Simulation summary

monoclinic Pd8Ga2Sn intermetallic (C2/m, No. 12); DFT (r2SCAN); absorptive part of the interband relative permittivity at 3 eV: 9.7; absorptive part of the interband relative permittivity at 5 eV: 6.2